In-Cu compound InCu₅ in Pm by r²SCAN → near-Fermi-level density of states (DOS, window half-width ≈ 0.4 eV) 0.295 states/eV per atom
Ca-Pt-Cu-Al compound Ca₂Pt₃CuAl₄ in P4̄m2, neutral vacant Al site (site 1 of 3), 30 atoms/cell by r²SCAN → near-Fermi-level density of states (DOS, window half-width ≈ 0.4 eV) 0.441 states/eV per atom